Computed values

Formula & Space group & Functional & Mean atomic volume [Å3/atom] \\
\hline
orthorhombic TlTcO$_{4}$ (thallium(I) pertechnetate) & Pnma & r2SCAN+rVV10 & 17.1 \\
YFeSi2 & Cmcm & DFT (r2SCAN) & 16.8 \\
NaSr2Rh & R-3m & DFT (r2SCAN) & 39.6 \\
rhombohedral Ir$_{2}$Sn$_{2}$Ti$_{2}$Zn & R3m & DFT (r2SCAN) & 17.4 \\
orthorhombic N$_{3}$Nb$_{2}$ & Immm & DFT (r2SCAN) & 12.1 \\
orthorhombic Hf$_{2}$Os$_{3}$ScSi$_{3}$ & Amm2 & r2SCAN+rVV10 & 15.4 \\
trigonal CdCu$_{3}$I$_{3}$Se & P-3m1 & r2SCAN+D4 & 27.3 \\
MoTeO6 & P-1 & DFT (r2SCAN) & 12.1 \\
hexagonal AuLaSn & P6$_{3}$mc & DFT (r2SCAN) & 26.4 \\
cubic BaPdSb & P2$_{1}$3 & DFT (r2SCAN) & 30.3 \\
cubic H$_{2}$Na$_{6}$STe & Fm-3m & r2SCAN+rVV10 & 18.8 \\
tetragonal HgLiPt$_{2}$ & P4/mmm & DFT (PBEsol) & 15.3 \\
tetragonal BrSrTe & P4/nmm & r2SCAN+rVV10 & 31.7 \\
rhombohedral Al$_{3}$Li$_{12}$Sn$_{2}$Zn$_{3}$ & R3m & DFT (PBEsol) & 15.5 \\
Be4N2S & Fd-3m & DFT (r2SCAN) & 8.6 \\
monoclinic O$_{4}$Se$_{2}$Zn & P2$_{1}$/c & r2SCAN+rVV10 & 13.4 \\